According to r2SCAN, a defect pair of a N-on-B antisite and an O dopant on a N site in h-boron nitride (defect charge -1, lattice constants taken from experiment) (remark: such values missed their lab check, which had only other elements) has a B 1s binding-energy shift from the defect-free crystal in the initial-state approximation (average of 2 atoms 2.0 Å from the defect center) of -0.34 eV, a B 1s binding-energy shift from the defect-free crystal in the initial-state approximation (average of 2 atoms 2.5 Å from the defect center) of -1.04 eV, an initial-state B 1s core-level binding energy shift relative to the pristine crystal for an atom 3.1 Å from the defect center of -1.30 eV, an initial-state B 1s core-level binding energy shift relative to the pristine crystal for an atom 3.2 Å from the defect center of -1.30 eV and an initial-state B 1s core-level binding energy shift relative to the pristine crystal for an atom 5.1 Å from the defect center of -0.82 eV.